- Cu2CdSiS4 [Pmn2_1]: DFT-r2SCAN thermal expansion contribution to the band gap temperature coefficient at 300 K -0.15 meV/K, lattice expansion contribution to the zero-point renormalization of the band gap -31 meV, band gap shift at 300 K due to zero-point and thermal lattice expansion -58 meV